Simulation summary

[MACE-MPA-0 (machine-learned potential)] RbNa2SbO4 in I-42m: bulk elastic modulus = 35 GPa
[MS1] Zr2Ru3NiSi2Ge in Amm2: ΔHf = -0.59 eV per atom
[optB88-vdW] V3Ni2 in Fmmm: density of states N(E) averaged over approximately EF ± 0.4 eV = 0.962 states/eV per atom
[SevenNet-0 (machine-learned potential)] Ca4In2O in I4_1/amd, (110)-oriented surface, 8.6 Å thick: surface energy per unit area = 0.56 J m⁻²
[DFT (LDA)] SrCaW2O8 in P2: hole effective mass (harmonic mean over directions) = 1.934 m₀, excess enthalpy over a mechanical mixture of P2/c SrWO4 and P2/c CaWO4 = 9.430 meV per atom
[DFT-r2SCAN] LaRhPdSbAs in P4/nmm, (100)-oriented surface, 13.4 Å thick: surface energy per unit area = 1.06 J m⁻²
[DFT-HSE06] HfVS2Se2, neutral Hf monovacancy in a sheet, 36 atoms per supercell: density of states N(E) averaged over approximately EF ± 0.4 eV = 0.157 states/eV per atom, spin polarisation of the electronic states near the Fermi level = 11.19 %, total magnetic moment per cell = 3.982 μ_B, largest on-site spin moment = 1.099 μ_B
[DFT-PBEsol] NpFe2Si2 in I4/mmm, (100)-oriented surface, 3.9 Å thick: work function Φ = 4.40 eV
[r2SCAN+D4] In3Al2P4Sb in R3m, (11-20)-oriented surface, 6.2 Å thick (remark: doubtful: it includes the strain energy of another functional's geometry): surface energy per unit area = 0.85 J m⁻²
[DFT-PBEsol] ZnSnPSb in Cc (remark: doubtful: the gap is so narrow that the bands may be inverted): average electron effective mass = 0.03 m₀
[r2SCAN+rVV10] Ca2CrNbO6 in P2_1/c, (010)-oriented surface, 5.5 Å thick (remark: not the ground state): electron affinity = 2.64 eV
[HSE03] SrPd3Si in C2/m: density of states N(E) averaged over approximately EF ± 0.4 eV = 0.332 states/eV per atom
[HISS] BaCa3Pd, (10-10)-cut slab, about 14 Å thick, orientation given in the ordered crystal's axes, with strontium in place of the outermost barium: density of states N(E) averaged over approximately EF ± 0.2 eV = 0.641 states/eV per atom
[DFT-r2SCAN] MgZnO2 in P-6m2: cell length a = 3.471 Å, c = 4.276 Å, theoretical density = 4.530 g/cm^3, mean nearest-neighbour distance = 2.004 Å, average nearest-neighbor distance around O (CN = 5) = 2.057 Å
[DFT-HSE06] Pd2Au2Al in I4/mmm: computed band gap Eg = 0.00 eV
[DFT-r2SCAN] Rb2ReI6 in Fm-3m, (111)-oriented surface, 19.4 Å thick (remark: not the ground state): electron affinity = 4.26 eV
[MS-PBEl] WIrRhAl in I4/mmm: density of states N(E) averaged over approximately EF ± 0.4 eV = 0.305 states/eV per atom, excess enthalpy over a mechanical mixture of P4/mmm WRh2Al and P4/mmm WIr2Al = -9.491 meV per atom
[DFT-HSE06] cubic CsPbBr3 in Pm-3m: average electron effective mass = 0.22 m₀
[DFT-PBEsol] Ta2WMo8 in C2/m, (100) surface, 15.5 Å film: density of states N(E) averaged over approximately EF ± 0.2 eV = 0.700 states/eV per atom
[DFT-r2SCAN] Ta2V3Mo in R-3m, neutral Ta-on-V antisite, 24-atom cell: mean outward displacement of first-shell atoms from the defect site = 0.050 Å, maximum displacement of a host atom from its unrelaxed position = 0.053 Å
[B3LYP] Ga5AlN6 in Pmm2, neutral Al monovacancy, 48 atoms per supercell: computed largest energy gap near the Fermi level = 1.276 eV, computed electronic gap between occupied and empty levels = 1.246 eV, total magnetic moment per cell = 3 μ_B, largest on-site spin moment = 0.553 μ_B
[DFT-HSE06] Ta2CN in Cmc2_1, (110)-oriented surface, 12.4 Å thick (remark: doubtful: it includes the strain energy of another functional's geometry): surface energy per unit area = 2.90 J m⁻²
[DFT-PBEsol] MnRhCoSi in F-43m: bulk elastic modulus = 237 GPa
[DFT-HSE06] WN in Pm-3m, (110) surface, 3.9 Å film: density of states N(E) averaged over approximately EF ± 0.2 eV = 0.463 states/eV per atom
[DFT-r2SCAN] LaRhNiGa2 in P4/nmm, neutral Rh-on-Ni antisite, 30 atoms per supercell: density of states N(E) averaged over approximately EF ± 0.4 eV = 0.543 states/eV per atom
[HISS] Hf2Ni2Sn in P4_2/mnm, (100)-oriented surface, 3.5 Å thick (remark: doubtful: it includes the strain energy of another functional's geometry): surface energy per unit area = 2.17 J m⁻²
[DFT-PBEsol] LaNiN in P4_2/mmc, O atom occupying a N lattice site, site fraction 1/8: density of states N(E) averaged over approximately EF ± 0.4 eV = 0.582 states/eV per atom
[Tersoff (force field)] Si2Ge in P4_32_12: elastic stiffness coefficient c44 = 27.03 GPa, Poisson's ratio (Voigt–Reuss–Hill average) = 0.207, theoretical Vickers hardness (Hv, empirical model) = 4.011 GPa, longitudinal sound velocity vl (polycrystalline) = 4.407 km s⁻¹, polycrystalline transverse sound velocity = 2.678 km s⁻¹, elastic Debye temperature θD = 328.7 K
[HSEsol] ScZrIrAg in F-43m, neutral Ag-on-Zr antisite, 32 atoms per supercell: density of states N(E) averaged over approximately EF ± 0.4 eV = 0.535 states/eV per atom
[r2SCAN+SOC] Ru4RhAl5 in P4/m (remark: doubtful: it includes the strain energy of another functional's geometry): ΔHf = -0.82 eV per atom
[rev-vdW-DF2] TiNbSi2As2 in P4mm, neutral Si monovacancy, 24-atom host supercell, chemical potentials taken from the elemental phases (remark: doubtful: it includes the strain energy of another functional's geometry): defect formation energy = 2.07 eV
[DFT-r2SCAN] Sc6PdSi2 in P-62m, (10-10)-oriented surface, 12.6 Å thick: mean nearest-neighbour distance = 2.728 Å, film thickness t from the outermost nuclear positions = 11.11 Å, closest atom–atom distance = 2.659 Å